Calculated properties

Within DFT-r2SCAN, the (100) surface of CoNiSi4 [Pmmn] (5.7 Å film) (remark: doubtful: it includes the strain energy of another functional's geometry) is found to have a surface energy of 1.82 J/m².
Within PET-OMAD-S (machine-learned potential), the (10$\bar{1}$0) face of hexagonal ZrTa$_{2}$N$_{3}$ [P$\bar{6}$2m, #189] (4.6 Å film) is found to have a surface energy of 2.96 J/m².
The (110) face of tetragonal NbTiCN [P4/mmm, #123] (4.3 Å film) was studied in DFT-PBEsol, where its surface energy equals 1.68 J/m².
The (11$\bar{2}$0) face of rhombohedral SnGeSeTe [R3m, #160] (6.3 Å film) was studied in MACE-MPA-0 (machine-learned potential), where its surface energy equals 0.34 J/m².
Within PET-OMat-S (machine-learned potential), the (11-20) surface of YCd2 [P6/mmm] (7.4 Å film) is found to have a surface energy of 0.92 J/m².
The (110) face of tetragonal NbP [I4$_{1}$md, #109] (5.9 Å film) was studied in PW91 (remark: doubtful: it includes the strain energy of another functional's geometry), where its surface energy equals 2.14 J/m².
Within MACE-MPA-0 (machine-learned potential), the (100) face of orthorhombic TaCrO$_{4}$ [Pmn2$_{1}$, #31] (7.6 Å film) is found to have a surface energy of 1.37 J/m².
Measurements on SiC (phase not stated) find a mean surface energy of 2.8 J/m² (ceramic). The (11$\bar{2}$0) face of rhombohedral SiC [R$\bar{3}$m, #166] (4.6 Å film) was studied in PET-OMAD-S (machine-learned potential), where its surface energy equals 2.48 J/m².
The (110) face of tetragonal CuRuTi$_{2}$ [P4/mmm, #123] (4.3 Å film) was studied in rev-vdW-DF2 (remark: doubtful: it includes the strain energy of another functional's geometry), where its surface energy equals 2.09 J/m².
The (001) face of orthorhombic SnAgAu$_{2}$ [Cmcm, #63] (4.9 Å film) was studied in DFT-PBEsol, where its surface energy equals 0.70 J/m².
Within DFT (LDA), the (110) face of tetragonal WGeSi [I4mm, #107] (9.2 Å film) (remark: doubtful: it includes the strain energy of another functional's geometry) is found to have a surface energy of 2.30 J/m².
The (001) face of orthorhombic InS (5.9 Å film) was studied in r2SCAN+D4 (remark: doubtful: it includes the strain energy of another functional's geometry), where its surface energy equals 0.78 J/m².
Within DFT-PBEsol, the (100) surface of rutile MoO2 [P42/mnm] (6.9 Å film) is found to have a surface energy of 1.31 J/m².
In experiments on TaC (phase not stated), the mean surface energy is 1.29 J/m² (1373 K). The (110) face of cubic TaC [F$\bar{4}$3m, #216] (13.6 Å film) was studied in PET-OMAD-S (machine-learned potential), where its surface energy equals 2.50 J/m².
Within DFT-r2SCAN, the (110) face of orthorhombic NiCo$_{2}$Ir [Pmmm, #47] (8.4 Å film) (remark: not the ground state; doubtful: it includes the strain energy of another functional's geometry) is found to have a surface energy of 2.10 J/m².
The (110) surface of ZrTaC2 [P4/mmm] (4.6 Å film) was studied in DFT-r2SCAN (remark: doubtful: it includes the strain energy of another functional's geometry), where its surface energy equals 1.75 J/m².
Within DFT (LDA), the (111) face of L12 Pd$_{3}$La [Pm$\bar{3}$m, #221] (12.2 Å film) (remark: doubtful: it includes the strain energy of another functional's geometry) is found to have a surface energy of 1.45 J/m².
Experimentally, Pd (fcc, Fm-3m) has a mean surface energy of 2.1 J/m². Within DFT-PBEsol, the (111) face of cubic Pd [Fm$\bar{3}$m, #225] (13.4 Å film) is found to have a surface energy of 1.68 J/m².
Within PET-OMat-S (machine-learned potential), the (10$\bar{1}$0) face of rhombohedral MgSiP$_{2}$ [R$\bar{3}$m, #166] (5.1 Å film) is found to have a surface energy of 0.81 J/m².
Within PET-OMAD-S (machine-learned potential), the (11-20) surface of WMo2 [P-3m1] (11.2 Å film) is found to have a surface energy of 3.17 J/m².
Within DFT-PBEsol, the (11$\bar{2}$0) face of trigonal ordered Hg$_{0.5}$Zn$_{0.5}$S [P3m1, #156] (7.9 Å film) is found to have a surface energy of 0.26 J/m².
Within Stillinger-Weber (force field), the (010) face of orthorhombic ZnHg$_{2}$Te$_{3}$ [Imm2, #44] (6.9 Å film) is found to have a surface energy of 0.44 J/m².
Within DFT-PBEsol, the (010) face of orthorhombic ordered Zr$_{0.5}$Ti$_{0.5}$Si$_{2}$ [Amm2, #38] (3.6 Å film) (remark: doubtful: it includes the strain energy of another functional's geometry) is found to have a surface energy of 2.29 J/m².
The (001) face of tetragonal CuSr$_{2}$O$_{4}$ [I4/mmm, #139] (12.2 Å film) was studied in DFT-PBEsol, where its surface energy equals 0.57 J/m².